We ran LAK on r2SCAN geometries on an O atom (bonded to 3 Ga; 3.45 Å from the defect) (the higher in coupling of 2 such) at an O vacancy holding one H (charge -1; as H on metal; the missing O was bonded to 4 Ga; nearest metals Ga at 1.2 Å, Ga at 1.5 Å, Ga at 3.2 Å, Ga at 3.4 Å and Ga at 3.4 Å) in Ga2O3 with an amorphous structure (remark: such values missed their lab check; a learned potential made the glass; metals trap two of the electrons, and in HSE06 such forms are almost never as stable as charge +1) and found that its ¹⁷O quadrupolar coupling constant C_Q is 4.54 MHz.